DFT results

formula  case  theory  remark  result
amorphous In-Ga oxide (In:Ga = 3:1)  In atom (bonded to 6 O at 2.02 to 2.38 Å), defect-free, quenched sample 8  HSE06 on r2SCAN geometries  such values missed their lab check, which had only other elements; a learned potential made the glass  C_Q (e²qQ/h) of ¹¹⁵In -339 MHz
amorphous In-Ga-Zn-O (In:Ga:Zn = 4:1:1)  In atom (bonded to 5 O; 3.71 Å from the defect) at interstitial H (charge -1; as H on metal; nearest metals Zn at 1.7 Å, In at 1.9 Å, In at 3.1 Å, Zn at 3.2 Å and In at 3.2 Å)  HSE06 on r2SCAN geometries  such values missed their lab check, which had only other elements; a learned potential made the glass; usually not the lowest form at this charge  C_Q (e²qQ/h) of ¹¹⁵In -247 MHz
non-crystalline In-Zn oxide of metal composition In:Zn = 5:1  In atom (bonded to 6 O; 3.09 Å from the defect) at interstitial H (charge +1; as a hydroxyl; nearest metals In at 2.6 Å, In at 2.6 Å, In at 2.6 Å, In at 2.8 Å and Zn at 2.8 Å)  DFT (r2SCAN)  such values missed their lab check, which had only other elements; a learned potential made the glass; includes a lasting rearrangement of the glass  C_Q (e²qQ/h) of ¹¹⁵In -151 MHz; η (EFG) 0.47
non-crystalline In-Zn oxide of metal composition In:Zn = 2:1  In atom (bonded to 6 O at 2.10 to 2.23 Å), pristine, quenched model 3  DFT (r2SCAN)  such values missed their lab check, which had only other elements; a learned potential made the glass  C_Q (e²qQ/h) of ¹¹⁵In 172 MHz; η (EFG) 0.44
amorphous In-Ga-Zn-O (In:Ga:Zn = 3:2:1)  In atom (bonded to 5 O; 3.86 Å from the defect) at an O vacancy (charge +2; the missing O was bonded to 1 In and 2 Ga; nearest metals In at 1.9 Å, Ga at 2.2 Å, Ga at 2.7 Å, Ga at 3.4 Å and Ga at 3.5 Å)  DFT (r2SCAN)  such values missed their lab check, which had only other elements; a learned potential made the glass; includes a lasting rearrangement of the glass  C_Q (e²qQ/h) of ¹¹⁵In 269 MHz; η (EFG) 0.26
amorphous In-Ga-Zn-O (In:Ga:Zn = 3:1:1)  In atom (bonded to 6 O; 3.50 Å from the defect) at an O vacancy holding one H (charge +1; as H on metal; the missing O was bonded to 3 In and 1 Zn; nearest metals In at 2.1 Å, In at 2.2 Å, Zn at 2.6 Å, In at 2.7 Å and Zn at 2.9 Å)  HSE06 on r2SCAN geometries  such values missed their lab check, which had only other elements; a learned potential made the glass  C_Q (e²qQ/h) of ¹¹⁵In -129 MHz
non-crystalline In-Zn oxide of metal composition In:Zn = 1:5  In atom (with a share of the trapped electrons; neighbours O at 2.15, 2.25 and 2.48 Å; nearest metal Zn at 2.71 Å; 2.31 Å from the defect) at an O vacancy holding one H (charge -1; as H on metal; the missing O was bonded to 2 In and 2 Zn; nearest metals Zn at 1.8 Å, Zn at 2.0 Å, In at 2.3 Å, In at 2.7 Å and Zn at 3.4 Å)  LAK on r2SCAN geometries  such values missed their lab check, which had only other elements; a learned potential made the glass; it may ionize in a larger cell; metals trap two of the electrons, and in HSE06 such forms are almost never as stable as charge +1  C_Q (e²qQ/h) of ¹¹⁵In 271 MHz; η (EFG) 0.54
In₂O₃ in the amorphous phase  In atom (bonded to 5 O at 2.05 to 2.25 Å), pristine, quenched model 7  DFT (r2SCAN)  such values missed their lab check, which had only other elements; a learned potential made the glass; the sign means little, as η is near 1  C_Q (e²qQ/h) of ¹¹⁵In -206 MHz; η (EFG) 0.97
amorphous In-Ga-Zn-O (In:Ga:Zn = 2:1:2)  In atom (bonded to 4 O; 3.42 Å from the defect) at interstitial H (charge -1; as H on metal; nearest metals Zn at 1.7 Å, Zn at 1.8 Å, In at 3.0 Å, Ga at 3.0 Å and In at 3.2 Å)  DFT (r2SCAN)  such values missed their lab check, which had only other elements; a learned potential made the glass; usually not the lowest form at this charge  C_Q (e²qQ/h) of ¹¹⁵In -294 MHz; η (EFG) 0.70
a-InGaZnO₄ (low density, 5.53 g/cc)  In atom (bonded to 5 O; to 6 O without the defect; 2.74 Å from the defect) at an O vacancy with one H 2.5 Å away (charge -1; as H on metal; the missing O was bonded to 4 In; the metals nearest to the vacant site are In at 1.9 Å, In at 2.0 Å, In at 2.5 Å, In at 2.7 Å and Ga at 3.6 Å)  HSE06 on r2SCAN geometries  such values missed their lab check, which had only other elements; a learned potential made the glass; metals trap two of the electrons, and in HSE06 such forms are almost never as stable as charge +1; includes a lasting rearrangement of the glass  C_Q (e²qQ/h) of ¹¹⁵In 234 MHz
amorphous In-Ga-Zn-O (In:Ga:Zn = 2:3:1)  In atom (bonded to 4 O; to 5 O without the defect; 2.81 Å from the defect) at an O vacancy holding one H (charge +1; as H on metal; the missing O was bonded to 2 In and 2 Ga; nearest metals Ga at 1.9 Å, Ga at 2.4 Å, In at 2.4 Å, In at 2.8 Å and In at 3.4 Å)  LAK on r2SCAN geometries  such values missed their lab check, which had only other elements; a learned potential made the glass  C_Q (e²qQ/h) of ¹¹⁵In 536 MHz
non-crystalline In-Ga oxide of metal composition In:Ga = 1:2  In atom (bonded to 6 O at 2.02 to 2.50 Å), pristine, quenched model 7  HSE06 on r2SCAN geometries  such values missed their lab check, which had only other elements; a learned potential made the glass  C_Q (e²qQ/h) of ¹¹⁵In 301 MHz